First-principles data

SnSSe, sheet by HSE06 hybrid DFT → calculated minimum direct band gap 1.202 eV